{"formula": "bare gold (111) facet", "case": "etch step HBr(g) → Br (on 3 Au) + H (on 1 Au) (HBr breaking its H-Br bond), 1.16 nm² cell", "xc": "rev-vdW-DF2//r²SCAN+rVV10", "remark": "not checked against measurements", "activation barrier relative to the adsorbed state [eV]": 0.26, "TS energy relative to separated reactants [eV]": 0.02, "energy barrier for the back reaction [eV]": 0.31, "overall energy barrier (largest energy rise from any state to any later state) [eV]": 0.26}
{"formula": "otherwise passivated Si(001)-(2×1):Cl surface", "case": "reaction SiH3Cl(g) → SiH3* + Cl* (dissociative adsorption) at the two atoms of one dimer (bare Si and bare Si), 2.36 nm² cell", "xc": "HSE06-D3(BJ)//r²SCAN+rVV10", "remark": "r2SCAN+rVV10 missed its lab check on barriers", "energy barrier relative to the adsorbed reactants [eV]": 0.19, "E_TS relative to the separated reactants [eV]": -0.63, "backward energy barrier [eV]": 1.92}